1. Ba₃Ag₂Te₄ in #8: r2SCAN+rVV10 average electron effective mass 0.35 m₀